Ca2MnPd9 in P4/mmm, neutral Ca-on-Pd antisite (site 2 of 4), 24-atom cell by PBEsol → electronic density of states near the Fermi level (within about 0.4 eV) 0.656 states/eV per atom, spin polarisation near the Fermi level 0.57 %, cell spin magnetic moment 8.565 Bohr magnetons, maximum spin magnetic moment on a single atom 3.816 Bohr magnetons
Cu2ZnI4 in P-42m, neutral Cu interstitial, 28-atom cell, from the pure elements by r2SCAN → E_form 2.28 eV
LaRhAl2, film with its surfaces parallel to the (001) planes, thickness: approx. 11 Å, indexing: ordered cell, substitution: Sn for outermost Al by PBEsol → mean nearest-neighbour (NN) spacing 2.627 angstrom, thickness between the outermost atoms 10.13 angstrom, distance from a substituent to the closest unsubstituted atom of the slab 2.710 angstrom
CaTi2WO8 (010) surface in No. 12, film thickness 9.6 Å by HSEsol+SOC → computed E_gap 3.19 eV
MgCd5Y3Ag3 in Imm2 by SevenNet-0 (machine-learned potential) → cell volume per atom 22.4 Å^3/atom
YGaF6 (001) surface in No. 225, film thickness 16.2 Å by HISS → computed smallest direct gap 8.473 eV
Sc2NiGa in No. 123, neutral gallium vacancy (VGa), 32-atom supercell, referenced to the pure elements by LDA (remark: doubtful: it includes the strain energy of another functional's geometry) → E_form 2.06 eV
chalcopyrite copper aluminum sulfide, aluminum-site palladium (PdAl), 1 out of 8 by MACE-MPA-0 (machine-learned potential) → ΔE_sub 2.91 eV